compound  symmetry  system  functional  remark  result
tetragonal ordered Sn0.5Ge2Si0.5N4  I-4  -  LDA  doubtful: it includes the strain energy of another functional's geometry  E_f -0.39 eV/atom
tetragonal zirconium cobalt nickel antimonide (Zr2CoNiSb2)  P-4m2  -  PBEsol+DMFT  -  largest long-lived d-shell local moment in the paramagnetic state 0.070 Bohr magnetons; largest instantaneous d-shell magnetic moment 1.360 Bohr magnetons; quasiparticle mass enhancement 1.077
orthorhombic CClN  Pmmn  same cell size and shape as CBrN  rev-vdW-DF2  -  electron band mass 0.79 m0
monoclinic magnesium zinc chloride (MgZn2Cl6)  C2/m  -  r2SCAN+rVV10  -  calculated band gap 5.06 eV